Simulation summary

BrSY in No. 59 was studied in rVV10, where its volume equals 29.2 Å3/atom.